First-principles data

Neutral V$_{\mathrm{Zr}}$ in Pt$_4$Zr$_2$HfSb$_4$ (I$\bar{4}$2m, #121) (33-atom supercell, referenced to the pure elements) was studied in vdW-DF2 (remark: doubtful: it includes the strain energy of another functional's geometry), where its defect formation energy equals 2.4 eV. In$_{\mathrm{Hf}}$ in V$_2$HfO$_7$ (Pa$\bar{3}$, #205) (1 out of 4) was studied in r²SCAN+rVV10, where its M$_{tot}$ per cell equals 1 μ_B and its highest spin magnetic moment among all atomic sites equals 0.069 μ_B. Within r2SCAN, Si2C (I41/amd) is found to have a unit cell dimension a of 3.312 Å and a lattice parameter c of 14.32 Å. A sheet of Bi$_3$Sb$_3$S$_2$Te$_7$ (P1, #1) (layer count 1) was studied in rVV10, where its theoretical minimum direct band gap equals 1.056 eV. TaHfSi (P4/nmm, #129) was studied in r2SCAN, where its D(E) averaged from about 0.2 eV below to about 0.2 eV above E$_F$ equals 0.371 states/eV per atom. Within PBEsol, the (100) surface of Sc$_2$Y$_2$CSb$_2$ (I4/mmm, #139) (d$_{slab}$ = 11.1 Å) is found to have a surface formation energy of 1.2 J/m2. Within HSEsol, Ni$_{\mathrm{Cu}}$ (site 3 of 4) in Cu$_9$PdRh$_2$ (P4/mmm, #123) (1 out of 36) is found to have a D(E) averaged from about 0.4 eV below to about 0.4 eV above E$_F$ of 0.441 states/eV per atom. Within PBEsol, the (001) surface of NaCl-type AmP (d$_{slab}$ = 14.0 Å) is found to have a work function Φ of 3.7 eV. The (110) surface of InIr$_2$Ti (P4/mmm, #123) (d$_{slab}$ = 4.2 Å) was studied in r²SCAN+rVV10, where its D(E) averaged from about 0.2 eV below to about 0.2 eV above E$_F$ equals 0.763 states/eV per atom. Within PET-OMat-S (machine-learned potential), SnGeSi$_4$ (I$\bar{4}$m2, #119) is found to have a C$_{44}$ of 55.91 GPa, a ν$_{VRH}$ of 0.233, an empirical-model Hv of 6.868 GPa, a polycrystalline longitudinal sound velocity of 6.002 km/s, a transverse acoustic velocity v$_T$ in polycrystalline form of 3.542 km/s and an elastic Debye temperature θ$_D$ of 409.8 K. Neutral V$_{\mathrm{Cu}}$ (next to 1 Cu and 2 Si) in Cu$_4$Y$_3$Si$_2$ (C2/m, #12) (27-atom supercell, referenced to the pure elements) was studied in PET-OMat-S (machine-learned potential), where its defect formation energy equals 1.2 eV. Within r2SCAN, the (110) surface of GaPtGe (F$\bar{4}$3m, #216) (d$_{slab}$ = 10.5 Å) is found to have a work function Φ of 4.8 eV. Within r2SCAN, neutral Sb$_{\mathrm{Sn}}$ in Sn$_4$Sr$_3$Sb (I4/mcm, #140) (supercell size: 32 atoms) is found to have a D(E) averaged from about 0.4 eV below to about 0.4 eV above E$_F$ of 0.423 states/eV per atom. The (10$\bar{1}$0) surface of Al$_6$FeSi$_2$ (P$\bar{6}$2m, #189) (d$_{slab}$ = 11.5 Å) was studied in PBEsol+DMFT, where its maximum dynamically screened moment of a d shell in the paramagnetic state equals 0.213 μ_B, its largest instantaneous d-electron local moment equals 1.622 μ_B and its quasi-particle mass in units of the bare band mass equals 1.154. AgZr$_2$Sc$_2$ (I4/mmm, #139) was studied in SevenNet-l3i5 (machine-learned potential), where its formation enthalpy equals -0.1 eV/atom. Rh$_{\mathrm{Ga}}$ in GaSb (1 out of 16) was studied in HSE06 (remark: doubtful: the moment doesn't fit the electron count, so bands are partly filled on this k-mesh), where its theoretical E$_{LUMO}$ − E$_{HOMO}$ equals 0.000 eV, its M$_{tot}$ per cell equals 1.759 μ_B and its highest spin magnetic moment among all atomic sites equals 0.868 μ_B.